compound; space group; case; theory; result
Ti6HfC7; R-3m; -1.5% biaxial strain in the (0001) plane; PET-OMat-S (machine-learned potential); "strain-induced change in total energy 7.422 meV atom⁻¹; mean in-plane stress σ_∥ (positive = tensile) -7.723 GPa"
AlMnCu2O5; P63/mmc; -; PBE+U; highest spin magnetic moment among all atomic sites 4.090 μB